{"compound": "GaBPAs", "space_group": "R3m", "system": "biaxial ε_∥ = -1.2%, (0001) plane", "method": "PET-MAD-S 1.6 (machine-learned potential)", "lowest optical phonon at the zone centre (negative if imaginary) [cm⁻¹]": 105.6}
{"compound": "intermetallic Sr2Rh2Fe", "space_group": "Immm", "method": "PET-OMat-S (machine-learned potential)", "remark": "not the ground state", "shear modulus (Hill average) [GPa]": 27.11, "Young's modulus (Hill average) [GPa]": 70.76, "Poisson's ratio (Hill average)": 0.305, "longitudinal speed of sound in a polycrystal [km/s]": 3.885, "transverse speed of sound in a polycrystal [km/s]": 2.057, "elastic Debye temperature [K]": 241.9}
{"compound": "BaVNiP2 (barium vanadium nickel phosphide)", "space_group": "I-4m2", "system": "biaxial ε_∥ = +1%, (001) plane", "method": "SCAN", "magnetic moment [μB/atom]": 0.2}
{"compound": "ordered KAl0.5Ga0.5S2", "space_group": "C2", "system": "at the lattice parameters of Rb2AlGaS4", "method": "PBEsol", "theoretical smallest direct gap [eV]": 2.959}
{"compound": "intermetallic FeRhPtAu5", "space_group": "Pmm2", "method": "r2SCAN+rVV10", "magnetic moment [μB/atom]": 0.6}
{"compound": "intermetallic NbCu7", "space_group": "Fm-3m", "method": "PBEsol+DMFT", "largest lasting moment of a d shell in the paramagnet [μB]": 1.062, "largest instantaneous moment of a d shell [μB]": 2.026, "mass enhancement of the quasiparticles": 1.619}
{"compound": "CoAg4Al3", "space_group": "R3m", "system": "no spin", "method": "r2SCAN", "density of states within about 0.4 eV of the Fermi level [states/eV per atom]": 0.447, "energy relative to the ferromagnetic start [meV per Co atom]": 125.3}
{"compound": "SrPb2Te2Se", "space_group": "Immm", "method": "PBEsol", "bulk modulus [GPa]": 44}
{"compound": "ordered Cd0.6Hg0.4S0.6Te0.4", "space_group": "I-4m2", "system": "+2.4% axial strain along [001] at fixed cross-section", "method": "HSE06", "theoretical band gap [eV]": 0.6}
{"compound": "CsScH2P2O8", "space_group": "P21/c", "system": "[100] axis strained uniaxially by +4.5%", "method": "HSEsol+SOC", "electron effective mass [m_e]": 1.01}
{"compound": "In5GaSe6 (indium gallium selenide)", "space_group": "Cm", "method": "optPBE-vdW", "electron effective mass [m_e]": 0.09}
{"compound": "intermetallic UMn2Sn2", "space_group": "I4/mmm", "method": "LDA", "remark": "not the ground state", "spin polarisation near the Fermi level [%]": 63.69, "largest spin moment on one atom [μB]": 2.206}
{"compound": "tungsten sulfide tetrabromide (WSBr4)", "space_group": "P-1", "system": "at the lattice parameters of WSCl4", "method": "r2SCAN+D3(BJ)", "onset of strong absorption (10 per μm) [eV]": 1.580, "reflectance at 589 nm [%]": 31.66, "refractive index at 589 nm": 3.073, "extinction coefficient at 589 nm": 1.183, "refractive index at 193 nm": 1.864, "extinction coefficient at 193 nm": 1.021}
{"compound": "Sn3Sc2Se6 (tin scandium selenide)", "space_group": "P-31m", "method": "MACE-MPA-0 (machine-learned potential)", "shear modulus (Hill average) [GPa]": 18.35, "Young's modulus (Hill average) [GPa]": 48.06, "elastic constant C11 [GPa]": 61.93, "elastic constant C12 [GPa]": 27.95, "elastic constant C13 [GPa]": 29.14, "elastic constant C33 [GPa]": 86.64}
{"compound": "TiAl3-type Pd3In", "space_group": "I4/mmm", "method": "r2SCAN+SOC", "volume [Å³/atom]": 16}
{"compound": "Sr7In3O2 (strontium indium oxide)", "space_group": "Cmmm", "system": "[100] axis strained uniaxially by +2%", "method": "r2SCAN", "longest distance from In to its first shell of neighbours [Å]": 3.771, "mean transverse strain [%]": -0.541}